r2SCAN-D4/SMD//B3LYP-D4 run on reaction of H3PO4 with the germanium silicate model compound GeF3-OSi(OH)3 to break the Ge–O bond under aqueous conditions, associative pathway, 3 additional explicit waters, etchant concentration 1 mol/L (remark: this method missed its lab check) finished: free energy ΔG of the fourth reaction intermediate referenced to infinitely separated reactants (adduct, 25 °C) = -45.8 kJ/mol, relative Gibbs energy of intermediate 5 (adduct, 25 °C, separated reactants = 0) = -45.9 kJ/mol, ΔG‡ of the Ge-O bond-breaking transition state TS6 with respect to the separated reactants at 25 °C = -12.4 kJ/mol, ΔGPC relative to isolated reactants (T = 25 °C) = -29.0 kJ/mol
ωB97M-V/C-PCM//B3LYP-D4 run on water attack on the SiN_x model cluster Si(NHSiH3)(NH2)2-NHSiH3 in the aqueous phase with rupture of the Si–N bond, associative reaction in pure water with 3 more waters included explicitly (remark: this method missed its lab check) finished: free energy ΔG of the fourth reaction intermediate referenced to infinitely separated reactants (adduct, 25 °C) = 27.7 kJ/mol, relative Gibbs energy of intermediate 5 (adduct, 25 °C, separated reactants = 0) = 33.1 kJ/mol